{"formula": "methylated amorphous SiO2 with 2.8 Si-CH3/nm² and 1.4 OH/nm² (model of SiOCH)", "case": "reaction CoCp(CO)2 → Co(C5H5)(CO)* + CO (CoCp(CO)2 = dicarbonyl(cyclopentadienyl)cobalt), 1.45 nm² cell", "xc": "ωB97M-V//r²SCAN+rVV10", "remark": "not checked against measurements; one patch of a glass that a learned potential made; the slab may have a lower form", "reaction energy from the separated reactants to the adsorbed products [eV]": 0.91, "reaction energy to the fully separated products, referenced to the separated reactants [eV]": 0.99, "desorption energy E_des of the gas-phase product [eV]": 0.08}
{"formula": "clean W(110)", "case": "reaction C2H5O* + H2O → EtOH + OH* at a full inhibitor layer of ethanol (bound by EtOH → C2H5O* + ½ H2; 6.7 per nm²), 1.48 nm² cell, gas at 10 Pa", "xc": "transition-state theory on r²SCAN+rVV10", "remark": "this method missed its lab check on layers' densities and losses", "log10 of the backward rate constant (s⁻¹) at 250 °C": 13.0, "log10 of the fraction of impinging molecules that react at 250 °C": -0.1}
{"formula": "Ge-doped m-ZrO2 (P21/c), 6.25 cat% Ge", "case": "clamped to the polar phase's (001) plane at +1% biaxial strain, in its own lowest orientation, one quasi-random Zr30Ge2O64 cell", "xc": "r²SCAN+rVV10", "effective number of nearest neighbors of Ge": 5.6, "average bond distance of Ge to its bonded neighbors [Å]": 1.919, "effective number of nearest neighbors of Zr": 6.5, "average bond distance of Zr to its bonded neighbors [Å]": 2.128, "effective number of nearest neighbors of O": 3.3, "average bond distance of O to its bonded neighbors [Å]": 2.112}
{"formula": "amorphous InGaZnO4 quenched at 3 K/ps", "case": "O atom (bonded to 2 In, 1 Ga and 1 Zn; to 2 In and 1 Zn without the defect; 2.82 Å from the defect) at an O vacancy holding two H (charge +2; as one H on metal and a hydroxyl; the missing O was bonded to 3 In and 1 Zn; nearest metals In at 2.1 Å, In at 2.1 Å, In at 2.6 Å, Zn at 2.7 Å and Ga at 3.2 Å)", "xc": "HSE06 on r²SCAN geometries", "remark": "such values missed their lab check; a learned potential made the glass", "¹⁷O quadrupolar coupling constant C_Q [MHz]": -3.69}
{"formula": "SeBr3 → SeBr2 + Br (gas phase)", "xc": "PBE0-D3(BJ)//ωB97X-D3(BJ)", "remark": "not checked against measurements", "bond dissociation energy at 0 K [eV]": 0.93}
{"formula": "cleavage by aqueous HF of the Si–O bond in the PSG cluster model Si(OH)3-OPO(OH)2", "case": "3 further explicit waters, etchant at 1 mol/L, associative path", "xc": "PBE0-D3(BJ)/SMD//B3LYP-D4", "remark": "this method missed its lab check", "Gibbs free energy of association of the separated reactants into the reactant complex at 25 °C [kJ mol⁻¹]": -19.2, "ΔG at 25 °C from the separated reactants to the first transition state (Si–F bond formation with hydrogen transfer) [kJ mol⁻¹]": 21.8, "Gibbs free energy of the intermediate (adduct) relative to the separated reactants at 25 °C [kJ mol⁻¹]": -20.7, "G_rel(TS2) at 25 °C (Si–O bond rupture, isolated reactants = 0) [kJ mol⁻¹]": -6.5, "ΔG(separated reactants → product complex) at 25 °C [kJ mol⁻¹]": -34.0}
{"formula": "Si(100)-(2×1):H with one H per dimer atom", "case": "reaction AcOH → C2H4O2* (in which the surface's Si-Si bond parts; AcOH = acetic acid), 1.18 nm² cell", "xc": "ωB97M-V//r²SCAN+rVV10", "remark": "r2SCAN+rVV10 missed its lab check on barriers", "energy barrier with respect to the adsorbed state [eV]": 1.67, "transition-state energy relative to the separated reactants [eV]": 1.24}
{"formula": "reaction Al(CH3CH(CH2)CH3)2* → Al(CH3CH(CH2)CH3)* + CH3CH(CH2)CH3* on Al-terminated RuAl(100)", "xc": "rev-vdW-DF2", "remark": "this method missed its lab check", "energy barrier for the surface reaction from the adsorbed initial state [eV]": 0.60}
{"formula": "reaction Zn(C2H5)(acac)* → Zn(acac)* + C2H5* on Cu(111)", "case": "acac: acetylacetonate", "xc": "harmonic transition-state theory on rev-vdW-DF2", "remark": "this method missed its lab check on barriers", "log10(kf/s⁻¹) at 200 °C": 9.5, "log10(kf/s⁻¹) at 300 °C": 10.1, "log10(kf/s⁻¹) at 400 °C": 10.4, "log10 of the reverse rate constant in s⁻¹ at 300 °C, per site at unit coverages": 10.5, "base-10 logarithm of the reactive sticking coefficient at 300 °C": 0.0}
{"formula": "diamond-cubic Ge", "sg": "Fd-3m", "case": "Al on Ge's site next to interstitial O, at the measured lattice, charge -1, atom: Al with 1 O at 1.69 Å and 3 Ge at 2.41 to 2.43 Å, part of the defect", "xc": "r²SCAN ΔSCF", "remark": "such values missed their lab check, which had only other elements; one k-point can split like atoms by about 0.3 eV", "Al 2p core-level binding energy shift relative to substitutional Al on the Ge site in charge state -1 [eV]": -0.12, "Al 2p initial-state CLS vs. Al_Ge (q = -1) [eV]": -0.43, "final-state component of the Al 2p CLS (vs. Al_Ge with q = -1) [eV]": 0.31}
{"formula": "sinoite (disilicon dinitride oxide)", "case": "defect pair of O on the N site and O on the N site (O_N–O_N), charge -2, atom: O with 2 Si at 1.63 to 1.74 Å, part of the defect", "xc": "PBEsol ΔSCF on r²SCAN geometries", "remark": "such values missed their lab check", "O 1s core-level shift (CLS) referenced to the ideal bulk crystal [eV]": -2.67}
{"formula": "the aqueous cleavage of the Ge-Cl bond of Ge(OH)3-Cl by acid hydrolysis with H3O⁺", "case": "3 further explicit waters, etchant at 1 mol/L, associative path", "xc": "ωB97M-V/SMD//B3LYP-D4", "remark": "this method missed its lab check; in ωB97M-V/SMD it lies below a neighboring minimum, so is no barrier from that side; probably too high, as the hydronium must stay beside the bond", "G(TS2, 2 H transfers) − G(separated reactants) at 25 °C [kJ mol⁻¹]": 69.3}